{"compound": "gaseous TiEtCl", "system": "name: chloro(ethyl)titanium", "method": "ωB97M-V//ωB97X-D3(BJ)", "remark": "not checked against measurements; a ground state's spin is unsure", "electron affinity (adiabatic, anion rearranged) [eV]": 0.67, "E(neutral) − E(anion) at the rearranged anion geometry [eV]": 0.87}
{"compound": "acac adsorbed on Si-terminated MnP-type RhSi(011) (axes b < a < c)", "system": "acac: acetylacetonate", "method": "rev-vdW-DF2", "sum of net atomic Bader charges over the adsorbate [e]": -1.58, "ΔΦ (after minus before adsorption) at one adsorbate per 1.58 nm² [eV]": -0.21, "highest harmonic vibrational frequency of the adsorbate [cm^-1]": 3047}
{"compound": "reaction MoH2Cp2* → MoH2(Cp)* + (Cp)* on Mo(110) precovered with 1.1 (Cp) per nm²", "system": "1.75 nm² cell", "method": "harmonic transition-state theory on rev-vdW-DF2", "remark": "this method missed its lab check on clean surfaces' barriers; the barrier may be far too high, as the path may not begin at the reactant's lowest pose; may be too fast, as any rise to the separated fragments isn't counted", "log₁₀ of the reaction probability per gas-surface collision at 300 °C, without blocking by the layer": 0.0}
{"compound": "dissociation step *CCHCHCHCCHO → *CCHCHCHC + *HCO on the (211) facet of Ir", "method": "rev-vdW-DF2", "remark": "not checked against measurements", "reaction energy at infinite separation of the adsorbed species [eV]": -0.65}
{"compound": "amorphous In-Ga-Zn oxide (In:Ga:Zn = 3:1:2)", "system": "O atom (bonded to 4 In; 3.27 Å from the defect) at an O vacancy (charge 0; the missing O was bonded to 3 In and 1 Zn; nearest metals Zn at 1.5 Å, In at 2.0 Å, In at 2.4 Å, In at 2.7 Å and In at 3.4 Å)", "method": "DFT-r2SCAN", "remark": "not checked against measurements; a learned potential made the glass; includes a lasting rearrangement of the glass; with the core hole its sign may differ", "O 1s binding energy shift without final-state effects, relative to the O average in the defect-free film [eV]": -0.10, "ΔEB(O 1s, initial state) with respect to the same site in the defect-free cell [eV]": 0.02}
{"compound": "electron-impact ion-pair formation from gas-phase BCl2(O2CH) yielding BCl2⁺ and O2CH⁻", "method": "B2GP-PLYP-D3(BJ)//ωB97X-D3(BJ)", "remark": "not checked against measurements", "thermodynamic threshold (T = 0 K) [eV]": 9.39}
{"compound": "gaseous IrOCl4", "system": "name: tetrachlorooxoiridium", "method": "B2GP-PLYP-D3(BJ)//ωB97X-D3(BJ)", "remark": "not checked against measurements; lacks the spin-orbit correction", "IE_v [eV]": 10.61}
{"compound": "H-terminated Ge(100)-(2×1) (one H per dimer atom)", "system": "band of the Hf-N stretch of N bonded to two C and Hf (mixed with the rock of CH3 bonded to N; the lower in wavenumber of 2 such; one mode per cell) at the reacting site after the step Ge-H* + Hf(NEtMe)4 → Ge-Hf(NEtMe)3* + HNEtMe, 1.3 nm² cell", "method": "rev-vdW-DF2", "remark": "not checked against measurements; the product may have lower forms", "absolute IR intensity A per cell (E-field perpendicular to the surface) [km/mol]": 0.0}